DFT results

When one impact of a neutral 50 eV Ar atom on bare Cu(100) slab (θ = 0° from the surface normal, impact parameters b_1 = 0.95 Å and b_2 = 1.75 Å (both top-layer Cu), T_slab = 0 K, depth = 0 at the topmost host atom, negative above) is calculated with r2SCAN molecular dynamics (remark: one trajectory, not a mean), the gain in potential energy (at 0.8 fs) is -0.03 eV, the gain in potential energy (at 5 fs) is -0.02 eV, the gain in potential energy (at 9.2 fs) is 0.16 eV, the gain in potential energy (at 13.4 fs) is 1.18 eV, the gain in potential energy (at 17.7 fs) is 7.27 eV and the gain in potential energy (at 21.7 fs) is 19.80 eV.

We ran r2SCAN+rVV10 on a w-AlN(0001) capacitor (Cr(001) electrodes, shorted, V = 0) (8 cation planes thick, bcc Cr strained to fit the film, abrupt single-domain model, planes counted from the interface that the polarization points away from) (remark: not checked against measurements) and found that its density of states at the Fermi level in cation plane 1 is 0.012 per eV per cation, its density of states at the Fermi level in cation plane 2 is 0.00082 per eV per cation, its density of states at the Fermi level in cation plane 3 is 9.7e-05 per eV per cation, its density of states at the Fermi level in cation plane 4 is 1.6e-05 per eV per cation, its density of states at the Fermi level in cation plane 5 is 5.3e-05 per eV per cation and its density of states at the Fermi level in cation plane 6 is 0.00050 per eV per cation.

We ran RPBE//rev-vdW-DF2 on the reaction Ir(MeCp)(cod)* → Ir(cod)* + (MeCp)* on Ir(211) precovered with 7.7 NH per nm² (1.82 nm² cell, cod: 1,5-cyclooctadiene) (remark: it binds differently on the clean surface) and found that its energy of the transition state less that on the clean surface, both relative to the gas is 4.91 eV.

We ran RPBE ΔSCF on r2SCAN+rVV10 geometries on a surface Mo atom (bonded to 10 Mo, and to N, C and Co of the adsorbate; 0.2 Å above the adsorbate-free surface's top heavy atom; one of 2 alike) beside intact adsorbed Co(CO)3(NO) on clean (110) surface of molybdenum (adsorbed at a surface density of 0.89 × 10¹⁴ per cm²) (remark: its lab check passed, but had no case like this) and found that its core-level Mo 3d5/2 binding energy (from the Fermi level, calibrated to one measured line) is 227.97 eV and its core-level Mo 3d5/2 binding-energy shift (relative to the substrate's own line) is 0.07 eV.

When the reaction Sb(CH3)3(g) → Sb(CH3)2* + CH3* (dissociative adsorption; Sb(CH3)2 goes to the As atom and CH3 to the Ga atom) at two top atoms that face each other across a trough (bare Ga and bare As) on clean GaAs(110) (1.35 nm² cell) is calculated with r2SCAN+rVV10, the Sb-As distance at the transition state (a bond that the reaction forms) is 3.13 Å, the C-Ga distance at the transition state (a bond that the reaction forms) is 2.12 Å, the Sb-C distance at the transition state (a bond that the reaction breaks) is 2.70 Å and the lower bound on the transition state's imaginary frequency is 107 cm-1.

When the band of the Hf-Cl stretch of Cl bonded to Hf (mixed with the skeletal bend at Hf bonded to two Cl and three O; 2 modes per cell) at the reacting site before the step (O)2HfCl2* + H2O → (O)2HfCl(OH)* + HCl (earlier: HfCl4 binds at O-H and loses Cl as HCl, then the grafted group loses Cl as HCl to another O-H) on hydroxylated (-111)-oriented monoclinic HfO2 surface with 2.3 × 10¹⁴ terminal and 2.3 × 10¹⁴ bridging OH per cm² (in-plane cell area of 1.3 nm²) is calculated with r2SCAN+rVV10 (remark: not checked against measurements; less sure, as it couples to atoms that were held), the infrared intensity (per cell, field normal to the surface) is 38 km/mol.

When a surface Pt atom (bonded to H and 9 Pt, and to Si of the adsorbate; 0.1 Å above the adsorbate-free surface's top heavy atom; one of 2 alike) beside reacted SiH4 (split into SiH (on Pt) and 3 × H (on Pt)) on clean (111) surface of platinum (adsorbed at a surface density of 0.94 × 10¹⁴ per cm²) is calculated with RPBE ΔSCF on r2SCAN+rVV10 geometries (remark: its lab check passed, but had no case like this; other products may be lower), the core-level Pt 4f7/2 binding energy (from the Fermi level, calibrated to one measured line) is 71.53 eV and the core-level Pt 4f7/2 binding-energy shift (relative to the substrate's own line) is 0.47 eV.

When a defect pair of Ga on a lattice site and As on a lattice site in Ge-I (lowest-energy configuration for each charge state) is calculated with DFT-r2SCAN, the lowest principal value of the elastic dipole (positive if it expands the crystal) (charge 0) is 0.4 eV, the middle principal value of the elastic dipole (positive if it expands the crystal) (charge 0) is 0.7 eV and the highest principal value of the elastic dipole (positive if it expands the crystal) (charge 0) is 0.7 eV.

We ran HISS on V_Si near the SiO2/Si(111) interface (8.0 Å on the Si side of interface 1, site bonded to 4 Si atoms) (remark: one site in one model; shallow levels aren't counted; a nearby site is lower; a lower state of another sort isn't counted) and found that its stable charge with the Fermi level at the VBM of Si is 1 e and its stable charge with the Fermi level at the CBM of Si is -2 e.

We ran LAK on r2SCAN geometries on an O atom (bonded to 3 In and 1 Ga; 3.18 Å from the defect) at interstitial H (charge -1; as a hydroxyl; nearest metals In at 2.6 Å, In at 2.7 Å, In at 2.8 Å, Zn at 3.2 Å and In at 3.2 Å) in amorphous In-Ga-Zn-O (In:Ga:Zn = 4:1:1) (remark: such values missed their lab check; a learned potential made the glass; it may ionize in a larger cell; metals trap two of the electrons, and in HSE06 such forms are almost never as stable as charge +1) and found that its quadrupole coupling C_Q of ¹⁷O is 2.12 MHz.

When Mn substituting for Al at the coincidence interface of Al-terminated θ-CuAl2(001) with TiN(001) (most stable site, one solute atom per 0.72 nm², matched at 1:4 surface cells, rotated by 0°, TiN strained by 0.3% and 0.3%) is calculated with DFT-r2SCAN (remark: an idealized interface, with no sites tried inside the TiN), the shortest Mn-N distance from the solute is 1.98 Å, the shortest Mn-Cu distance from the solute is 2.54 Å, the shortest Mn-Al distance from the solute is 2.69 Å, the Bader charge of the Mn solute is 0.24 e, the Hirshfeld magnetic moment of the Mn solute is 3.51 μB and the Voronoi volume of the Mn solute is 15.1 Å³.

We ran rev-vdW-DF2//r2SCAN+rVV10 on the reaction SiH2(g) + NH2* → NH(SiH3)* (insertion in a surface bond) at a surface In atom on H-precovered InN(0001), reaction site excepted (θ_H = 0.75 ML, neighbouring In site occupied by H, cell area 1.30 nm²) (remark: not checked against measurements; a structure isn't fully relaxed; the surface rearranged as it relaxed) and found that its adsorption energy before reaction (negative if bound) is -3.51 eV and its reaction energy (from the separated reactants to the product) is -2.76 eV.